Compound	Symmetry	System	Theory	Result
BaSrZr2O6	P4/mmm	at 6 GPa	rigid-ion Morse (force field)	cell volume per atom 14.1 Å^3/atom
Cs2RbAsBr6	Fm-3m	+1% biaxial strain in the (001) plane	GGA-PBE	calculated smallest direct gap 2.883 eV
SnCO<sub>4</sub>	I-4	biaxially strained by +2.4% in the (001) plane	GW (G0W0 from PBE)	calculated bandgap 4.57 eV
TaBiS<sub>2</sub>Se<sub>2</sub>	Cm	+3% axial strain in the [010] direction	PBE+D3(BJ)	cell volume per atom 24.4 Å^3/atom